W$_2$NbAl (space group P4$_2$/mmc, tetragonal) was studied in DFT (PBEsol), where its G$_H$ equals 129.2 GPa, its VRH-averaged elastic modulus E equals 328.0 GPa, its single-crystal elastic constant C11 equals 480.7 GPa, its single-crystal elastic constant C12 equals 115.0 GPa, its single-crystal elastic constant C13 equals 125.7 GPa and its single-crystal elastic constant C33 equals 440.0 GPa. Na2TlBiI4Br2 (space group P1) was studied in PET-OMat-S (machine-learned potential), where its G$_H$ equals 4.05 GPa, its VRH-averaged elastic modulus E equals 10.91 GPa, its max. Γ phonon freq. (computed cell) equals 137.8 cm^-1, its mixing energy relative to Na$_2$TlBiI$_6$ and Na$_2$TlBiBr$_6$ in the R3 structure equals 6.210 meV/atom, its ν (Hill average) equals 0.348 and its longitudinal wave velocity of the polycrystalline aggregate equals 1.956 km/s. Within PET-OMAD-S (machine-learned potential), NiP2 (space group Pnnm) is found to have a G$_H$ of 70.22 GPa, a VRH-averaged elastic modulus E of 180.2 GPa, an energy relative to the pyrite phase of 9.7 meV/atom, a ν (Hill average) of 0.283, a longitudinal wave velocity of the polycrystalline aggregate of 6.844 km/s and a transverse wave speed c$_T$ in a polycrystalline solid of 3.767 km/s. Within DFT (PBEsol), Rb$_2$AuBr (space group R-3m, rhombohedral) is found to have a G$_H$ of 5.89 GPa, a VRH-averaged elastic modulus E of 15.27 GPa, a single-crystal elastic constant C11 of 19.77 GPa, a single-crystal elastic constant C12 of 6.78 GPa and a single-crystal elastic constant C13 of 10.39 GPa. BeMg$_2$ZnSeTe$_3$ (space group Amm2, orthorhombic) was studied in PET-MAD-S 1.6 (machine-learned potential), where its G$_H$ equals 20.86 GPa, its VRH-averaged elastic modulus E equals 54.21 GPa, its ν (Hill average) equals 0.299, its longitudinal wave velocity of the polycrystalline aggregate equals 4.080 km/s, its transverse wave speed c$_T$ in a polycrystalline solid equals 2.184 km/s and its Θ$_D$ (elastic) equals 239.8 K. TiNbIr6 (space group P4/mmm) was studied in PET-MAD-S 1.6 (machine-learned potential), where its G$_H$ equals 186.7 GPa, its VRH-averaged elastic modulus E equals 455.8 GPa, its single-crystal elastic constant C11 equals 461.7 GPa, its single-crystal elastic constant C12 equals 181.7 GPa, its single-crystal elastic constant C13 equals 177.9 GPa and its single-crystal elastic constant C33 equals 451.1 GPa. Within MACE-MPA-0 (machine-learned potential), In3GaAlAs5 (space group Cm) is found to have a G$_H$ of 24.52 GPa, a VRH-averaged elastic modulus E of 64.44 GPa, a ν (Hill average) of 0.314, an empirical-model Hv of 3.702 GPa, a longitudinal wave velocity of the polycrystalline aggregate of 4.256 km/s and a transverse wave speed c$_T$ in a polycrystalline solid of 2.216 km/s. Within DFT (PBEsol), CaMgIn$_2$ (space group Fm-3m, cubic) is found to have a G$_H$ of 20.80 GPa, a VRH-averaged elastic modulus E of 53.43 GPa, a single-crystal elastic constant C11 of 61.18 GPa, a single-crystal elastic constant C12 of 31.46 GPa, a single-crystal elastic constant C44 of 26.05 GPa and a ν (Hill average) of 0.285. CdB$_2$SiO$_6$ (space group R-3, rhombohedral) was studied in MACE-MPA-0 (machine-learned potential), where its G$_H$ equals 79.11 GPa, its VRH-averaged elastic modulus E equals 203.8 GPa, its single-crystal elastic constant C11 equals 385.0 GPa, its single-crystal elastic constant C12 equals 120.3 GPa, its single-crystal elastic constant C13 equals 82.92 GPa and its single-crystal elastic constant C33 equals 193.8 GPa. Within PET-OMat-S+D3(BJ) (machine-learned potential), KCaCoH$_6$ (space group F-43m, cubic) is found to have a G$_H$ of 21.15 GPa, a VRH-averaged elastic modulus E of 54.02 GPa, a single-crystal elastic constant C11 of 72.68 GPa, a single-crystal elastic constant C12 of 24.31 GPa, a single-crystal elastic constant C44 of 19.34 GPa and a ν (Hill average) of 0.277. HgMn$_3$Se$_3$Te (space group P3m1, trigonal) was studied in DFT (PBEsol) (remark: not the ground state), where its G$_H$ equals 11.84 GPa, its VRH-averaged elastic modulus E equals 32.77 GPa, its single-crystal elastic constant C11 equals 64.29 GPa, its single-crystal elastic constant C12 equals 41.06 GPa, its single-crystal elastic constant C13 equals 37.26 GPa and its single-crystal elastic constant C33 equals 62.02 GPa. Within DFT (PBEsol), Rb$_2$TaNbO$_6$ (space group R3m, rhombohedral) is found to have a G$_H$ of 37.20 GPa, a VRH-averaged elastic modulus E of 101.5 GPa, a single-crystal elastic constant C11 of 237.7 GPa, a single-crystal elastic constant C12 of 87.72 GPa and a single-crystal elastic constant C13 of 55.27 GPa. HfIrSi$_2$ (space group Pmn2$_1$, orthorhombic) was studied in PET-OMat-S (machine-learned potential), where its G$_H$ equals 53.51 GPa, its VRH-averaged elastic modulus E equals 145.7 GPa, its ν (Hill average) equals 0.362, its longitudinal wave velocity of the polycrystalline aggregate equals 4.617 km/s, its transverse wave speed c$_T$ in a polycrystalline solid equals 2.149 km/s and its Θ$_D$ (elastic) equals 290.2 K. TaRhAuMn (space group I-4m2, tetragonal) was studied in MACE-MPA-0 (machine-learned potential), where its G$_H$ equals 62.62 GPa, its VRH-averaged elastic modulus E equals 168.2 GPa, its max. Γ phonon freq. (computed cell) equals 194.6 cm^-1 and its ν (Hill average) equals 0.343. Within MACE-MPA-0 (machine-learned potential), ZnCdGe$_2$P$_3$As (space group P1, triclinic) is found to have a G$_H$ of 26.33 GPa, a VRH-averaged elastic modulus E of 69.96 GPa, a ν (Hill average) of 0.328, a longitudinal wave velocity of the polycrystalline aggregate of 4.777 km/s, a transverse wave speed c$_T$ in a polycrystalline solid of 2.415 km/s and a Θ$_D$ (elastic) of 285.2 K. Sn$_2$GeSi$_5$ (space group P-42m, tetragonal) was studied in PET-MAD-S 1.6 (machine-learned potential), where its G$_H$ equals 39.60 GPa, its VRH-averaged elastic modulus E equals 99.96 GPa, its single-crystal elastic constant C11 equals 107.0 GPa, its single-crystal elastic constant C12 equals 51.84 GPa, its single-crystal elastic constant C13 equals 50.66 GPa and its single-crystal elastic constant C33 equals 109.8 GPa.